Computed values

Crystal & Symmetry & Case & Theory & Remark & Result \\
\hline
vanadium mononitride & P6̄m2 & cadmium diffusion by exchange with a vacancy, on the N sublattice, in a pair with one N vacancy & optB86b-vdW on r2SCAN geometries & not checked against measurements; a structure wasn't relaxed in its final electronic state; an upper bound; activation energies built on it missed their lab check & barrier to migration parallel to the (001) plane 3.40 eV; upper limit on the migration energy for diffusion in all three dimensions 3.93 eV; highest transition-state energy among the impurity hops, referenced to the ground-state impurity–vacancy complex 1.68 eV \\
CH₃CO/Rh(100) adsorption system & - & - & rev-vdW-DF2 & - & nearest-neighbour C_ads–Rh_surf distance 2.06 Å; nearest-neighbour O_ads–Rh_surf distance 2.13 Å; intramolecular C–H bond length of the adsorbed species 1.10 Å; adsorbate C–C bond length 1.51 Å; intramolecular C–O bond length of the adsorbed species 1.35 Å \\
bare Ru(0001) surface & - & band of the umbrella of CH3 bonded to In (2 modes per cell) at the reacting site after the step InMe3 → InMe2* + Me*, in-plane cell area of 1.0 nm² & rev-vdW-DF2 & not checked against measurements; the product may have lower forms & IIR per cell (E ⊥ surface) 18 km/mol \\
one He atom on free-standing graphene with a four-atom hole (one C and its three neighbours) & - & - & transition-state theory on HSE06-D3(BJ) on r2SCAN+rVV10 geometries & not checked against measurements; rough, by a factor of ten or more; no tunnelling & log₁₀ of the per-pore translocation rate in s⁻¹ from gas at 25 °C and 1 bar -4.6; log₁₀ of the per-pore translocation rate in s⁻¹ from gas at 400 °C and 1 bar 1.8 \\